With r²SCAN+rVV10//rev-vdW-DF2, we obtain for the reaction Si3H8* + F* → SiH3SiH2SiH2* + HF* on Si-terminated PtSi(011) (axes b < a < c) precovered with 5.1 F per nm² (supercell area of 1.58 nm²) (remark: the same calculation in rev-vdW-DF2 missed its lab check on clean surfaces' barriers; it may split as it lands; the surface itself rearranges) a ΔE‡ from the separately adsorbed reactants of 2.15 eV.

With rev-vdW-DF2, we obtain for MoO$_2$I$_2$* + B* → MoO$_2$I* + BI* on Mo(321) (16.2 B/nm² precoverage) (supercell area of 1.11 nm²) (remark: this method missed its lab check on clean surfaces' barriers; it may split as it lands; the search may have missed a lower arrangement of the layer) a ΔE‡ from the separately adsorbed reactants of 0.73 eV.

With optB88-vdW//rev-vdW-DF2, we obtain for Pt(acac)2(ads) + O(ads) → Pt(acac)(ads) + CH$_3$C(O)$_2$CHC(CH$_3$)O(ads) on Pt(111) (acac: acetylacetonate) (remark: the same calculation in rev-vdW-DF2 missed its lab check; the saddle is only one stage's, and another may be higher; DFT didn't follow the whole path) a ΔE‡ from the separately adsorbed reactants of 1.68 eV.

Calculations on the step in which adsorbed Co(CH$_2$CHCH$_2$)(CO)$_3$ and adsorbed H react to give adsorbed Co(CO)$_3$ and adsorbed CH$_3$CHCH$_2$ on Co/Si-terminated CoSi$_2$(110) with rev-vdW-DF2 (remark: this method missed its lab check; an adsorbed state has a lower form, perhaps behind a barrier; the path may rise further; only an estimate, as no saddle converged) yield a ΔE‡ from the separately adsorbed reactants of 0.28 eV.

With optB88-vdW//rev-vdW-DF2, we obtain for the reaction Rh(C2H4)2(Cp)* + H* → Rh(C2H4)2* + CpH* on Rh(211) precovered with 11.2 H per nm² (supercell area of 1.78 nm²) (remark: the same calculation in rev-vdW-DF2 missed its lab check on clean surfaces' barriers; an adsorbate's ring lies on the surface, and has nearly left its metal; an adsorbed state may be short-lived; only an estimate, as no saddle converged) a ΔE‡ from the separately adsorbed reactants of 0.64 eV.

With r²SCAN+rVV10//rev-vdW-DF2, we obtain for the reaction Sc(MeCp)2* + H* → Sc(MeCp)* + MeCpH* on Sc/Si-terminated ScSi(010) (axes c < a < b) (MeCpH: 1-methylcyclopentadiene) (remark: the same calculation in rev-vdW-DF2 missed its lab check; the saddle is only one stage's, and another may be higher; DFT didn't follow the whole path) a ΔE‡ from the separately adsorbed reactants of 2.50 eV.

With rev-vdW-DF2, we obtain for the reaction Ru(C2H5)Cp(CO)2* + O* → Ru(CH3CH)Cp(CO)2* + OH* on Ru(10-11) (remark: this method missed its lab check; the barrier may be far too high, as the path may not begin at the reactant's lowest pose) a ΔE‡ from the separately adsorbed reactants of 1.72 eV.

Calculations on the elementary step MoCl$_4$* + SiI$_3$* → MoCl$_3$* + SiClI$_3$* on Si-terminated Mo$_5$Si$_3$(110) with r²SCAN+rVV10//rev-vdW-DF2 (remark: the same calculation in rev-vdW-DF2 missed its lab check; a bond is so stretched that an adsorbate may be little more than its pieces; close to its periodic image, so may depend on the cell's size; the barrier may be far too high, as the path may not begin at the reactant's lowest pose; the path may not begin at the reactant's pose; only an estimate, as no saddle converged; further bonds break past the saddle) yield a ΔE‡ from the separately adsorbed reactants of 2.33 eV.

With rev-vdW-DF2, we obtain for the Langmuir–Hinshelwood step WOF$_4$* + Si(CH$_3$)$_3$* → WOF$_3$* + SiF(CH$_3$)$_3$* on W(110) (remark: this method missed its lab check; the path may rise further; a lower minimum lies just before the saddle; only an estimate, as no saddle converged; further bonds break past the saddle) a ΔE‡ from the separately adsorbed reactants of 1.12 eV.

With optB88-vdW//rev-vdW-DF2, we obtain for the reaction RuF5* + Si* → RuF4* + SiF* on Ru/Si-terminated CsCl-type RuSi(110) precovered with 14.4 Si per nm² (supercell area of 0.97 nm²) (remark: the same calculation in rev-vdW-DF2 missed its lab check on clean surfaces' barriers; an adsorbed state may be short-lived; it may split as it lands; the surface itself rearranges; the barrier may be far too high, as the path may not begin at the reactant's lowest pose; the path may rise further; only an estimate, as no saddle converged) a ΔE‡ from the separately adsorbed reactants of 1.69 eV.

With RPBE//rev-vdW-DF2, we obtain for the TiBr$_4$* + Al* → TiBr$_3$* + AlBr* step on Al-terminated Al$_3$Ti(110) bearing an Al precoverage of 17.1 atoms per nm² (supercell area of 1.4 nm²) (remark: the surface itself rearranges; the layer rearranges into a higher form than its reference, and a lower one may exist; the path may rise further; only an estimate, as no saddle converged; the top lies below the separated reactants or products) a ΔE‡ from the separately adsorbed reactants of -0.18 eV.

With r²SCAN+rVV10//rev-vdW-DF2, we obtain for the reaction Ir(CH2CHCHCH2)(Cp)* + O* → Ir(cyclo[CCHCHCHCH])(CH2CHCHCH2)* + OH* on Ir(111) precovered with 7.4 O per nm² (supercell area of 1.61 nm²) (remark: the same calculation in rev-vdW-DF2 missed its lab check on clean surfaces' barriers) a ΔE‡ from the separately adsorbed reactants of 0.87 eV.

Calculations on the surface reaction MoCl$_4$* + Si* ⟶ MoCl$_3$* + SiCl* over Si-terminated tetragonal MoSi$_2$(112) with 16.9 nm⁻² of preadsorbed Si (supercell area of 1.24 nm²) with RPBE//rev-vdW-DF2 (remark: the surface itself rearranges; the layer rearranges into a lower form than its reference; the layer has a lower arrangement that the search missed) yield a ΔE‡ from the separately adsorbed reactants of 0.22 eV.

With optB88-vdW//rev-vdW-DF2, we obtain for the MoBr$_4$* + Si* → MoBr$_3$* + SiBr* step on Si-terminated Mo$_3$Si(110) bearing a Si precoverage of 8.9 atoms per nm² (supercell area of 1.35 nm²) (remark: the same calculation in rev-vdW-DF2 missed its lab check on clean surfaces' barriers; an adsorbed state may be short-lived; only an estimate, as no saddle converged) a ΔE‡ from the separately adsorbed reactants of 0.64 eV.

Calculations on the reaction Al(CH3CH(CH2)CH3)3* + CuI* → Al(CH3CH(CH2)CH3)3I* + Cu* on Al/Cu-terminated η2-CuAl(001) (axes b < c < a) with optB88-vdW//rev-vdW-DF2 (remark: the same calculation in rev-vdW-DF2 missed its lab check; a pose with a barely broken bond is lower; only an estimate, as no saddle converged) yield a ΔE‡ from the separately adsorbed reactants of 0.60 eV.

With optB88-vdW//rev-vdW-DF2, we obtain for the reaction CuCl* + H* → Cu* + HCl* on Al-terminated θ-CuAl2(001) precovered with 19.2 H per nm² (supercell area of 1.46 nm²) (remark: the same calculation in rev-vdW-DF2 missed its lab check on clean surfaces' barriers; the surface itself rearranges; the layer rearranges into a higher form than its reference, and a lower one may exist) a ΔE‡ from the separately adsorbed reactants of 2.39 eV and a reverse activation energy relative to the separately adsorbed products of 0.93 eV.

Calculations on the reaction ZrF4* + AlCl2* → AlCl2F* + ZrF3* on Al-terminated D023-ZrAl3(110) with rev-vdW-DF2 (remark: this method missed its lab check) yield a ΔE‡ from the separately adsorbed reactants of 0.70 eV.

Calculations on the reaction Co(acac)3* + O* → Co(acac)2* + CH3C(O)2CHC(CH3)O* on Co(0001) (acac: acetylacetonate) with rev-vdW-DF2 (remark: this method missed its lab check; the barrier may be far too high, as the path may not begin at the reactant's lowest pose; DFT didn't follow the whole path) yield a ΔE‡ from the separately adsorbed reactants of 1.83 eV.

With optB88-vdW//rev-vdW-DF2, we obtain for the reaction Ni(tmeda)Cl$_2$* + AlI$_3$* → Ni(tmeda)Cl* + AlClI$_3$* on Al-terminated NiAl(100) (tmeda: tetramethylethylenediamine) (remark: the same calculation in rev-vdW-DF2 missed its lab check; the barrier may be far too high, as the path may not begin at the reactant's lowest pose; only an estimate, as no saddle converged; further bonds break past the saddle) a ΔE‡ from the separately adsorbed reactants of 0.42 eV.